{"formula": "AgAlTe2", "sg": "P-3m1", "xc": "GGA-PBE", "average DOS within approximately ±0.2 eV of the Fermi level [states/eV per atom]": 0.168, "Fermi-surface average of vF [10⁵ m/s]": 4.859, "modulus of rigidity (Hill average) [GPa]": 10.87, "aggregate Young's modulus Y (VRH) [GPa]": 30.53, "elastic constant C11 [GPa]": 77.72, "elastic constant C12 [GPa]": 43.47}
{"formula": "TiTa2Si6", "sg": "C222", "case": "-2% uniaxial strain along [010]", "xc": "r²SCAN", "average DOS within approximately ±0.2 eV of the Fermi level [states/eV per atom]": 0.218, "total energy per atom referenced to zero strain [meV/atom]": 6.870, "uniaxial stress σ (positive in tension) [GPa]": -7.888}
{"formula": "orthorhombic CoIrSi₂", "sg": "Pmn2₁, No. 31", "case": "constrained to the IrPtSi₂ lattice", "xc": "LDA", "average DOS within approximately ±0.2 eV of the Fermi level [states/eV per atom]": 0.796}
{"formula": "Ir3AlPb2I2", "sg": "Imm2", "xc": "LDA", "average DOS within approximately ±0.2 eV of the Fermi level [states/eV per atom]": 0.511}
{"formula": "Hf3Zr2N5", "sg": "R-3m", "xc": "optB88-vdW", "average DOS within approximately ±0.2 eV of the Fermi level [states/eV per atom]": 0.337}
{"formula": "orthorhombic AlCu₂Co₂", "sg": "Imm2, No. 44", "case": "under uniaxial strain of -1% in the [100] direction", "xc": "optB88-vdW", "average DOS within approximately ±0.2 eV of the Fermi level [states/eV per atom]": 0.661, "spin polarisation in the vicinity of the Fermi level [%]": -36.39, "highest spin magnetic moment among all atomic sites [μB]": 1.395}
{"formula": "fcc Ta", "xc": "vdW-DF-cx", "average DOS within approximately ±0.2 eV of the Fermi level [states/eV per atom]": 1.193, "Fermi-surface average of vF [10⁵ m/s]": 5.769}
{"formula": "monoclinic IrNiCl₆", "sg": "C2, No. 5", "xc": "r²SCAN", "average DOS within approximately ±0.2 eV of the Fermi level [states/eV per atom]": 0.585, "spin polarisation in the vicinity of the Fermi level [%]": 91.47, "highest spin magnetic moment among all atomic sites [μB]": 1.439}